Ca2Fe3O8 in P1 by r2SCAN+U → largest atomic moment 3.85 μB, magnetisation 0.00 T, lead of parallel spins over the best other order -45 meV per magnetic atom
O7P2V in C2/c by r2SCAN+U (remark: the magnetic order is undecided) → largest atomic moment 0.72 μB, magnetisation 0.00 T, lead of parallel spins over the best other order 0.0 meV per magnetic atom